We ran WC on ordered Sr0.5Ba0.5O2 (C2/m, #12) and found that its direction-averaged hole mass m_h (harmonic mean) is 3.075 m₀.
We ran PBEsol on Cu3VS3Se (R3m, #160) and found that its direction-averaged hole mass m_h (harmonic mean) is 0.630 m₀, its shear modulus (VRH average) is 27.49 GPa, its Hill-averaged Young's modulus is 69.14 GPa, its C11 is 81.15 GPa and its C12 is 27.05 GPa.
We ran r2SCAN+D3(BJ)-ATM on Mg2CdZnS4 (Cm, #8) and found that its direction-averaged hole mass m_h (harmonic mean) is 0.758 m₀.
We ran optB88-vdW on SrLiBi (P63/mmc, #194) and found that its direction-averaged hole mass m_h (harmonic mean) is 0.108 m₀, its shear modulus (VRH average) is 26.76 GPa, its Hill-averaged Young's modulus is 62.85 GPa, its C11 is 76.61 GPa and its C12 is 13.46 GPa.
When GaAlAsSb (P3m1, #156) is calculated with TASK, the direction-averaged hole mass m_h (harmonic mean) is 0.197 m₀.
We ran r2SCAN on Ag3SbTe3 (R3c, #161) and found that its direction-averaged hole mass m_h (harmonic mean) is 0.524 m₀.
When Zn3TeS2 (I212121, #24) is calculated with rVV10+U, the direction-averaged hole mass m_h (harmonic mean) is 0.399 m₀.
When InGa3Te4I4 (P1, #1) is calculated with r2SCAN+D3(BJ), the direction-averaged hole mass m_h (harmonic mean) is 0.446 m₀, the shear modulus (VRH average) is 8.10 GPa, the Hill-averaged Young's modulus is 20.39 GPa, the highest Gamma-point phonon wavenumber of the calculated cell is 251.6 cm^-1, the formation energy referenced to the C2/m phases of InTeI and GaTeI is 4.478 meV/atom and the Poisson's ratio from the Hill-averaged bulk and shear moduli is 0.258.
We ran r2SCAN on K2CdSnS4 (I-4) and found that its direction-averaged hole mass m_h (harmonic mean) is 0.889 m₀.
When ScSb3S6 (R-3, #148) is calculated with PBEsol, the direction-averaged hole mass m_h (harmonic mean) is 0.691 m₀ and the highest Gamma-point phonon wavenumber of the calculated cell is 360.9 cm^-1.
When In4Al4P3As5 (Cm, #8) is calculated with r2SCAN, the direction-averaged hole mass m_h (harmonic mean) is 0.232 m₀.
When ScGaAl2N4 (P-42m, #111) is calculated with PBEsol, the direction-averaged hole mass m_h (harmonic mean) is 2.811 m₀, the shear modulus (VRH average) is 76.94 GPa, the Hill-averaged Young's modulus is 202.1 GPa, the C11 is 238.7 GPa and the C12 is 148.4 GPa.